PBEsol predicts that rhombohedral Ga4AlBN6 (space group R3, #146) (uniaxial [0001] strain of +1%) has an atomic volume of 10.2 A^3/atom.

HSE06 predicts that monoclinic LuScIn4S8 (space group C2/m, #12) (-2% biaxial strain parallel to (010)) has an atomic volume of 23.6 A^3/atom.

HSE06 gives rhombohedral Mg2Zn3S4Te (space group R3m, #160) (+0.75% biaxial strain parallel to (0001)) (remark: without LO-TO splitting) a highest optical phonon frequency at Γ of 397 cm-1.

r²SCAN+D3(BJ) predicts that K2LiSb (space group F-43m) has an atomic volume of 29.2 A^3/atom.

PET-OMAD-S (machine-learned potential) gives trigonal MgZn3Se3Te (space group P3m1, #156) an enthalpy of formation of -0.72 eV per atom.

HSE06 gives Cs2Pb2O3 (space group I213) an enthalpy of formation of -1.20 eV per atom.

G0W0+BSE gives rhombohedral ordered MgSe0.25Te0.75 (space group R3m, #160) (biaxially strained by -2.4% in the (0001) plane, cell otherwise fixed) a refractive index at 589 nm including excitonic effects of 2.408.

HSE06 predicts that orthorhombic Cs3TaS2Se2 (space group Fmm2, #42) (-2% biaxial strain parallel to (001)) has a lattice parameter a of 10.56 angstrom, a cell parameter along the b axis of 13.13 angstrom, a lattice constant c of 9.001 angstrom, a volumetric mass density of 4.269 g/cm3, an average nearest-neighbor distance of 2.746 angstrom and a shortest S–neighbor distance in the first coordination shell of 2.251 angstrom.

r²SCAN+SOC gives tetragonal Sc2PtAg (space group P4/mmm, #123) (at the lattice parameters of Sc2NiAg) a density of states N(E) averaged over approximately E_F ± 0.2 eV of 0.620 states/eV per atom.

MACE-MPA-0 (machine-learned potential) predicts that tetragonal FeGa2S4 (iron thiogallate) (space group P-42m, #111) (remark: not the ground state) has a compression modulus of 46 GPa.

PBEsol gives hexagonal SrO (strontium oxide) (space group P6_3/mmc, #194) a VRH shear modulus G of 25.85 GPa, a modulus of elasticity (Hill average) of 69.63 GPa, a C11 of 99.26 GPa, a C12 of 79.78 GPa and a C13 of 40.41 GPa. When SrO (Fm-3m) is measured, the shear modulus is 60.7 GPa (240 K, Hill average of single-crystal elastic constants) and the Young's modulus is 142.3 GPa (300 K, Hill average of single-crystal elastic constants).

PBEsol+DMFT predicts that cubic TiAgSn (space group F-43m, #216) (remark: not the ground state) has a calculated energy band gap of 0.00 eV.